Computed values

trigonal MgSc3In2(10-10) slab in #164, 12.9 Å thick layer by DFT (r2SCAN) => electron work function 3.60 eV
Pt3Cu4 in I4/mmm, (100) surface, 6.8 Å film by HISS => electron work function 4.62 eV
hexagonal Mg3RuPd2Sn3(10-10) slab in #189, 19.7 Å thick layer by HISS => electron work function 4.39 eV
orthorhombic TiTaAl4(010) slab in #63, 12.2 Å thick layer by WC => electron work function 3.97 eV